| crystal | space group | functional | remark | formation energy [eV per atom] |
|---|---|---|---|---|
| cubic TiW2 | Fd-3m | MACE-MPA-0 (machine-learned potential) | - | 0.07 |
| SrPt3Cu2 | P6/mmm | PET-OMat-S (machine-learned potential) | - | -0.53 |
| Sc2GaAl3 | Pmm2 | AM05 | doubtful: it includes the strain energy of another functional's geometry | -0.51 |
| triclinic CuAgCdSnSSe3 | P1 | r2SCAN | - | -0.45 |